[ωB97M-V/C-PCM//B3LYP-D4] wet-chemical oxidation of the Ge-Ge bond in a Ge(GeH3)2(OH)-GeH3 cluster representing germanium by aqueous PAA (peracetic acid), +3 explicit H2O, 1 M etchant, 1-step oxidation (remark: this method missed its lab check; B3LYP-D4 and ωB97M-V disagree, so the saddle may be misplaced; probably too high, as this functional overestimates saddles with a long O-O bond; ωB97M-V's barriers for Ge and SiGe are far above those from measured etch rates): ΔG‡(25 °C, largest rise from reactants or any earlier minimum) = 135.3 kJ mol⁻¹, log10 of the Eyring rate constant per bond (s⁻¹) at 25 °C and 1 M etchant = -10.9
[RPBE on rescaled PBEsol geometries] cubic platinum in Fm-3m, unsupported Ø 0.98 nm nanowire with [110] axial orientation, made, longitudinal transport at 300 K, 14 atoms per period (remark: not checked against measurements): ballistic conductance Gb = 12.9 G₀, area-specific ballistic conductance G_bal/A = 1.27 ×10¹⁵ S/m², ballistic conductance per unit area normalised by its bulk value = 0.631, ratio of electrical conductivity to that of the bulk for a common constant relaxation time = 0.505